DFT results

At the PBEsol+SOC level, AlCoCu in I4mm, tetragonal shows a DOS near EF (about ±0.2 eV) of 0.501 states/eV per atom. According to rVV10, STe₇Zr₄ in P3m1, trigonal has a C44 of 5.88 GPa and a VRH Poisson's ratio of 0.322. At the r²SCAN level, Hg₂Mg₂SSeTe₂ in Amm2, orthorhombic (cell parameters taken from Cd₂Mg₂STe₂Se) shows a calculated Eg of 0.78 eV. According to GGA-PBEsol, AuGa in P21/m has a DOS near EF (about ±0.2 eV) of 0.272 states/eV per atom, a Fermi-surface average of vF of 9.171 10⁵ m/s, a free-carrier plasma energy averaged over all directions of 6.770 eV and a ⟨ρλ⟩ (orientational average) of 12.19 10⁻¹⁶ Ω m².